First-principles data

r2SCAN+rVV10 predicts that the etch step (*N)2SnF2 + HF(g) → (*N)SnF3···*NH (HF adding across the Sn-N back bond; once the site has reacted with 1 HF; Sn in place of the reacting Si atom; the site also has a dative bond to *NH2) on β-Si3N4(0001) slab capped with 6.0 NH2/nm² and 6.0 NH/nm² (simulation box with 1.50 nm² in-plane area) has a calculated HOMO–LUMO gap of the thin slab before the step, including surface states of 3.70 eV, a calculated band gap of the thin slab at the transition state, including surface states of 3.75 eV and a calculated bandgap of the thin slab with surface states in the adsorbed-product configuration of 3.98 eV. HSE06-D3(BJ)//r2SCAN+rVV10 predicts that the etch step (*Si)2(*SiH)Si(NH2) + HF(g) + H2O(g) → (*Si)2SiF(NH2) + *SiH2 + H2O(g) (HF breaking the Si-Si dimer bond, with H2O as the proton's relay) on NH2/H-terminated Si(100)-(2×1) (one of each per dimer, all NH2 on one side of the row) (simulation box with 1.18 nm² in-plane area) (remark: its k-points omit Γ, so the gap may be too wide) has a calculated HOMO–LUMO gap of the thin slab before the step, including surface states of 1.96 eV, a vacuum-aligned HOMO level of the starting slab of -4.84 eV, a slab conduction band minimum (CBM) including surface states, relative to vacuum, before reaction of -2.87 eV, a calculated band gap of the thin slab at the transition state, including surface states of 2.01 eV, a calculated thin-slab band gap including surface states after the reaction step and removal of any gaseous product of 2.05 eV and a vacuum-referenced energy of the slab's highest occupied state after reaction and desorption of any volatile product of -4.84 eV.